LAK on r2SCAN geometries run on a-InGaZnO₄ at a low density of 5.24 g/cm³, Ga atom (bonded to 5 O; 3.71 Å from the defect) at interstitial H (charge +1; as a hydroxyl; nearest metals In at 2.6 Å, Zn at 2.6 Å, Ga at 2.7 Å, In at 2.8 Å and Zn at 2.8 Å) (remark: such values missed their lab check; a learned potential made the glass) finished: C_Q (e²qQ/h) of ⁷¹Ga = 9.6 MHz